Calculated properties

crystal & symmetry & method & remark & magnetic moment per atom [μB/atom] \\
\hline
Cs$_2$IrO$_6$Sn & P$\bar{3}$m1, No. 164 & DFT (r2SCAN) & the magnetic order is undecided & 0.2 \\